Computed values

HSE06+BSE gives CaRb2Cl2I2 [I4/mmm] a refractive index at 589 nm with excitons of 1.923.

vdW-DF3-opt2 predicts that MoSTe [P-6m2] has a volume of 21 Å³/atom.

r²SCAN+rVV10 predicts that TiZrSe2Te2 [P3m1] has a lowest optical phonon at the zone centre (negative if imaginary) of 24.75 cm⁻¹.

HLE17 predicts that strontium hexafluorozirconate [Fm-3m] (remark: doubtful) has a hole mass (harmonic mean over directions) of 7.909 m_e.

r2SCAN gives Ta2GaAlO8 [Cm] (remark: doubtful) a mean electron mass of 1.37 m_e.

HSE06+D3(BJ) predicts that Nb8TeS3 [I4mm] has a volume of 17 Å³/atom.

PBEsol predicts that Al2ZnV [I-4m2] has an energy of formation of -0.2 eV/atom.

r²SCAN+SOC gives Au3PtCa2 [R-3m] a volume of 20 Å³/atom.